{"compound": "Cs3Co4O8", "space_group": "No. 81", "method": "r2SCAN+U", "energy of the lowest non-ferromagnetic order relative to the ferromagnetic state [meV per magnetic atom]": -379}
{"compound": "Cs3CuO3", "space_group": "No. 176", "method": "r2SCAN+rVV10", "energy of the lowest non-ferromagnetic order relative to the ferromagnetic state [meV per magnetic atom]": -1}
{"compound": "Li3Mn2SnAs", "space_group": "No. 99", "method": "r2SCAN meta-GGA", "energy of the lowest non-ferromagnetic order relative to the ferromagnetic state [meV per magnetic atom]": -265}
{"compound": "BeMnAlO4", "space_group": "No. 14", "method": "r2SCAN+U", "energy of the lowest non-ferromagnetic order relative to the ferromagnetic state [meV per magnetic atom]": -7}